First-principles data

[r2SCAN+rVV10] amorphous phase of Al2O3, one Ne atom, TS geometry at one supercell's bottleneck, ringed by 4 Al and 4 O atoms and centred 1.62 Å from the nearest atom of the empty host, with a closest Ne–O contact of 2.19 Å (remark: a learned potential made the glass; bonds of the glass change): net charge on the Ne atom by Bader partitioning = -0.09 e, largest single-atom displacement of the glass network = 0.83 Å, glass strain energy = 1.07 eV